First-principles data

PBE+D3(BJ) predicts that cubic Hg-Au-Bi compound Hg2AuBi in F-43m, cubic (remark: doubtful: it includes the strain energy of another functional's geometry) has an E_form of 0.16 eV/atom.
DFT (PBE) predicts that Li3As in P63/mmc (on the lattice of Li3Sb) has an avg. NN distance r_NN of 2.733 Å and an average of the 11 shortest interatomic distances from the As site of 2.899 Å.